DFT results

compound, case, functional, remark, result
amorphous In-Ga-Zn-O (In:Ga:Zn = 2:1:3), "O atom (bonded to 3 In and 1 Zn; 3.66 Å from the defect) at an O vacancy holding one H (charge -1; as H on metal; the missing O was bonded to 2 In, 1 Ga and 1 Zn; nearest metals In at 1.8 Å, In at 2.2 Å, Ga at 2.4 Å, Zn at 2.8 Å and Zn at 3.4 Å)", LAK on r²SCAN geometries, "such values missed their lab check; a learned potential made the glass; it may ionize in a larger cell; metals trap two of the electrons, and in HSE06 such forms are almost never as stable as charge +1; includes a lasting rearrangement of the glass", quadrupole coupling C_Q of ¹⁷O 2.44 MHz
amorphous indium gallium oxide with an atomic In:Ga ratio of 1:2, "O atom (bonded to 3 In at 2.03 to 2.20 Å), melt-quench model no. 7, without defects", LAK on r²SCAN geometries, such values missed their lab check; a learned potential made the glass, quadrupole coupling C_Q of ¹⁷O 5.23 MHz
amorphous In-Ga-Zn-O (In:Ga:Zn = 1:4:1), "O atom (bonded to 2 In and 1 Ga; 3.48 Å from the defect) at an O vacancy (charge 0; the missing O was bonded to 2 Ga and 1 Zn; nearest metals Ga at 1.5 Å, Ga at 1.6 Å, Zn at 2.2 Å, Zn at 3.6 Å and Zn at 3.6 Å)", HSE06 on r²SCAN geometries, such values missed their lab check; a learned potential made the glass, quadrupole coupling C_Q of ¹⁷O 5.73 MHz
amorphous indium zinc oxide with an atomic In:Zn ratio of 1:2, "O atom (bonded to 1 In and 4 Zn; to 1 In and 3 Zn without the defect; 3.07 Å from the defect) at an O vacancy (charge 0; the missing O was bonded to 2 In and 2 Zn; nearest metals Zn at 1.5 Å, Zn at 1.6 Å, In at 2.3 Å, In at 2.6 Å and Zn at 2.9 Å)", LAK on r²SCAN geometries, such values missed their lab check; a learned potential made the glass, quadrupole coupling C_Q of ¹⁷O -1.02 MHz
amorphous In-Ga-Zn-O (In:Ga:Zn = 2:1:2), "O atom (bonded to 1 In, 1 Ga and 2 Zn; to 1 In and 2 Zn without the defect; 3.12 Å from the defect) at interstitial H (charge +1; as a hydroxyl; nearest metals Zn at 2.5 Å, Zn at 2.6 Å, In at 2.8 Å, In at 2.8 Å and In at 3.2 Å)", HSE06 on r²SCAN geometries, such values missed their lab check; a learned potential made the glass; includes a lasting rearrangement of the glass, quadrupole coupling C_Q of ¹⁷O -2.87 MHz
amorphous In-Ga-Zn oxide (In:Ga:Zn = 3:1:1), "O atom (bonded to 1 In, 1 Ga and 2 Zn at 1.94 to 2.28 Å), defect-free, quenched sample 7", r²SCAN with semicore states, such values missed their lab check; a learned potential made the glass, quadrupole coupling C_Q of ¹⁷O -2.48 MHz
amorphous Ga-Zn oxide (Ga:Zn = 5:1), "O atom (bonded to 2 Ga and 1 Zn; 2.98 Å from the defect) at interstitial H (charge -1; as a hydroxyl; nearest metals Ga at 2.4 Å, Ga at 2.5 Å, Ga at 2.6 Å, Ga at 3.1 Å and Ga at 3.2 Å)", HSE06 on r²SCAN geometries, such values missed their lab check; a learned potential made the glass; metals trap two of the electrons; includes a lasting rearrangement of the glass, quadrupole coupling C_Q of ¹⁷O 5.04 MHz
amorphous indium gallium oxide with an atomic In:Ga ratio of 1:5, "O atom (bonded to 3 Ga; 3.73 Å from the defect) at an O vacancy (charge +2; the missing O was bonded to 3 Ga; nearest metals Ga at 2.1 Å, Ga at 2.4 Å, Ga at 3.0 Å, Ga at 3.1 Å and Ga at 3.6 Å)", HSE06 on r²SCAN geometries, such values missed their lab check; a learned potential made the glass; includes a lasting rearrangement of the glass, quadrupole coupling C_Q of ¹⁷O 5.16 MHz
amorphous In-Ga-Zn-O (In:Ga:Zn = 2:3:1), "O atom (bonded to 1 In and 2 Ga at 1.87 to 2.14 Å), melt-quench model no. 8, without defects", LAK on r²SCAN geometries, such values missed their lab check; a learned potential made the glass, quadrupole coupling C_Q of ¹⁷O 5.16 MHz
amorphous In-Zn oxide (In:Zn = 1:3), "O atom (bonded to 2 In and 2 Zn; 3.90 Å from the defect) (the higher in coupling of 2 such) at an O vacancy with one H 4.1 Å away (charge -1; as H on metal; the missing O was bonded to 1 In and 3 Zn; the metals nearest to the vacant site are In at 1.4 Å, Zn at 1.8 Å, Zn at 2.1 Å, Zn at 2.7 Å and Zn at 3.3 Å)", r²SCAN, "such values missed their lab check; a learned potential made the glass; it may ionize in a larger cell; metals trap two of the electrons, and in HSE06 such forms are almost never as stable as charge +1", quadrupole coupling C_Q of ¹⁷O 2.05 MHz; field-gradient asymmetry η 0.65
amorphous In-Ga-Zn-O (In:Ga:Zn = 3:1:2), "O atom (bonded to 1 In, 1 Ga and 2 Zn; 2.97 Å from the defect) at interstitial H (charge +1; as a hydroxyl; nearest metals Zn at 2.3 Å, Zn at 2.5 Å, Zn at 2.8 Å, Ga at 3.1 Å and Zn at 3.1 Å)", HSE06 on r²SCAN geometries, "such values missed their lab check; a learned potential made the glass; the sign means little, as η is near 1", quadrupole coupling C_Q of ¹⁷O 3.12 MHz
low-density a-InGaZnO₄ model with ρ = 5.53 g·cm⁻³, "O atom (bonded to 2 In, 1 Ga and 1 Zn; 3.57 Å from the defect) at an O vacancy with one H 3.2 Å away (charge -1; as H on metal; the missing O was bonded to 3 In and 1 Ga; the metals nearest to the vacant site are Zn at 1.4 Å, In at 1.8 Å, In at 2.3 Å, Ga at 3.0 Å and Ga at 3.5 Å)", HSE06 on r²SCAN geometries, "such values missed their lab check; a learned potential made the glass; metals trap two of the electrons, and in HSE06 such forms are almost never as stable as charge +1; includes a lasting rearrangement of the glass", quadrupole coupling C_Q of ¹⁷O -1.82 MHz
amorphous In-Ga-Zn-O (In:Ga:Zn = 1:3:2), "O atom (of a hydroxyl; neighbours Ga at 2.00 Å (which has 5 O), In at 2.38 Å (6 O); H at 0.966 Å; 0.97 Å from the defect) at interstitial H (charge -1; as a hydroxyl; nearest metals Ga at 2.4 Å, Ga at 2.7 Å, Ga at 2.7 Å, In at 2.7 Å and In at 2.8 Å)", r²SCAN, "such values missed their lab check; a learned potential made the glass; metals trap two of the electrons, and in HSE06 such forms are almost never as stable as charge +1", quadrupole coupling C_Q of ¹⁷O -6.89 MHz; field-gradient asymmetry η 0.27
amorphous In-Zn oxide (In:Zn = 1:5), "O atom (bonded to 4 Zn; 3.71 Å from the defect) at interstitial H (charge -1; as a hydroxyl; nearest metals Zn at 2.3 Å, Zn at 2.3 Å, Zn at 2.5 Å, Zn at 2.5 Å and In at 2.6 Å)", LAK on r²SCAN geometries, "such values missed their lab check; a learned potential made the glass; it may ionize in a larger cell; metals trap two of the electrons, and in HSE06 such forms are almost never as stable as charge +1", quadrupole coupling C_Q of ¹⁷O 1.65 MHz
amorphous In-Ga-Zn-O (In:Ga:Zn = 2:1:1), "O atom (bonded to 1 In and 2 Zn; 3.44 Å from the defect) at an O vacancy with one H 3.1 Å away (charge -1; as H on metal; the missing O was bonded to 1 Ga and 2 Zn; the metals nearest to the vacant site are Zn at 1.6 Å, Ga at 1.6 Å, Zn at 2.2 Å, Zn at 2.6 Å and In at 3.3 Å)", HSE06 on r²SCAN geometries, "such values missed their lab check; a learned potential made the glass; the structure isn't a minimum in HSE06; it may ionize in a larger cell; metals trap two of the electrons, and in HSE06 such forms are almost never as stable as charge +1", quadrupole coupling C_Q of ¹⁷O 4.85 MHz
amorphous gallium zinc oxide with an atomic Ga:Zn ratio of 1:1, "O atom (bonded to 1 Ga and 2 Zn; 2.89 Å from the defect) at an O vacancy with one H 2.5 Å away (charge -1; as H on metal; the missing O was bonded to 1 Ga and 2 Zn; the metals nearest to the vacant site are Ga at 1.6 Å, Zn at 1.7 Å, Zn at 2.2 Å, Ga at 2.9 Å and Ga at 3.3 Å)", r²SCAN, "such values missed their lab check; a learned potential made the glass; metals trap two of the electrons; the sign means little, as η is near 1", quadrupole coupling C_Q of ¹⁷O 5.19 MHz; field-gradient asymmetry η 0.93
amorphous gallium zinc oxide with an atomic Ga:Zn ratio of 1:2, "O atom (bonded to 2 Ga and 1 Zn at 1.86 to 1.94 Å), melt-quench model no. 6, without defects", LAK on r²SCAN geometries, such values missed their lab check; a learned potential made the glass, quadrupole coupling C_Q of ¹⁷O 4.74 MHz
amorphous In-Ga-Zn-O (In:Ga:Zn = 3:2:1), "O atom (of a hydroxyl; neighbours Ga at 1.86 Å (which has 5 O), Ga at 2.02 Å (5 O); H at 1.054 Å; 1.05 Å from the defect) at an O vacancy with two H 2.1 and 4.1 Å away (charge +2; as one H on metal and a hydroxyl; the missing O was bonded to 1 In and 2 Ga; the metals nearest to the vacant site are Ga at 2.4 Å, In at 2.5 Å, Ga at 2.6 Å, In at 3.2 Å and In at 3.3 Å)", r²SCAN, "such values missed their lab check; a learned potential made the glass; the sign means little, as η is near 1", quadrupole coupling C_Q of ¹⁷O 3.35 MHz; field-gradient asymmetry η 0.97
amorphous indium gallium oxide with an atomic In:Ga ratio of 2:1, "O atom (bonded to 2 In and 2 Ga at 1.89 to 2.37 Å), melt-quench model no. 8, without defects", r²SCAN with semicore states, "such values missed their lab check; a learned potential made the glass; the sign means little, as η is near 1", quadrupole coupling C_Q of ¹⁷O -2.58 MHz
amorphous In-Ga-Zn oxide (In:Ga:Zn = 1:1:2), "O atom (bonded to 2 In and 2 Ga; 3.94 Å from the defect) at an O vacancy with one H 2.1 Å away (charge -1; as H on metal; the missing O was bonded to 1 Ga and 3 Zn; the metals nearest to the vacant site are Ga at 1.5 Å, Zn at 1.7 Å, Zn at 1.8 Å, Zn at 2.0 Å and Zn at 3.3 Å)", r²SCAN, "such values missed their lab check; a learned potential made the glass; it may ionize in a larger cell; metals trap two of the electrons, and in HSE06 such forms are almost never as stable as charge +1; the sign means little, as η is near 1", quadrupole coupling C_Q of ¹⁷O 2.92 MHz; field-gradient asymmetry η 0.98
amorphous In-Zn oxide (In:Zn = 5:1), "O atom (bonded to 4 In; to 3 In without the defect; 2.83 Å from the defect) at an O vacancy with one H 2.8 Å away (charge -1; as H on metal; the missing O was bonded to 3 In; the metals nearest to the vacant site are In at 1.5 Å, In at 1.9 Å, In at 2.3 Å, In at 2.8 Å and In at 3.4 Å)", r²SCAN, "such values missed their lab check; a learned potential made the glass; metals trap two of the electrons, and in HSE06 such forms are almost never as stable as charge +1", quadrupole coupling C_Q of ¹⁷O -2.19 MHz; field-gradient asymmetry η 0.16
amorphous In-Zn oxide (In:Zn = 2:1), "O atom (bonded to 3 In; 2.69 Å from the defect) at an O vacancy (charge +2; the missing O was bonded to 2 In and 2 Zn; nearest metals Zn at 2.1 Å, In at 2.4 Å, Zn at 2.5 Å, In at 2.7 Å and In at 3.2 Å)", r²SCAN, such values missed their lab check; a learned potential made the glass, quadrupole coupling C_Q of ¹⁷O 5.17 MHz; field-gradient asymmetry η 0.40
amorphous indium zinc oxide with an atomic In:Zn ratio of 1:1, "O atom (bonded to 2 In and 2 Zn; 3.12 Å from the defect) at an O vacancy (charge 0; the missing O was bonded to 2 In and 2 Zn; nearest metals In at 1.7 Å, In at 2.0 Å, Zn at 2.1 Å, Zn at 2.5 Å and In at 3.6 Å)", HSE06 on r²SCAN geometries, such values missed their lab check; a learned potential made the glass, quadrupole coupling C_Q of ¹⁷O 1.96 MHz
amorphous indium gallium oxide with an atomic In:Ga ratio of 3:1, "O atom (bonded to 3 In and 1 Ga; 3.17 Å from the defect) at an O vacancy (charge +2; the missing O was bonded to 3 In; nearest metals In at 2.5 Å, In at 2.6 Å, In at 2.9 Å, Ga at 3.1 Å and In at 3.2 Å)", r²SCAN, such values missed their lab check; a learned potential made the glass; includes a lasting rearrangement of the glass, quadrupole coupling C_Q of ¹⁷O 2.33 MHz; field-gradient asymmetry η 0.65